First-principles data

crystal & symmetry & system & theory & remark & result \\
\hline
ZrTiN$_2$ & P$\bar{6}$m2 & (11$\bar{2}$0) slab, 9.2 Å film & PBEsol & - & density of states within about 0.2 eV of the Fermi level 0.545 states/eV per atom \\
AgInI4 & P2/m & sheet, 1 layer & PBE+D3 & - & cleavage energy 0.2 J/m2 \\
B2 RuAl & - & - & PET-OMAD-S (machine-learned potential) & - & longitudinal speed of sound in a polycrystal 6.447 km/s; transverse speed of sound in a polycrystal 3.493 km/s; elastic Debye temperature 491.6 K \\
TiSnS$_2$Se$_2$ & Pm & two-dimensional structure, 1 layer & PET-OMAD-S (machine-learned potential) & doubtful: it includes the strain energy of another functional's geometry & energy of formation -0.7 eV/atom \\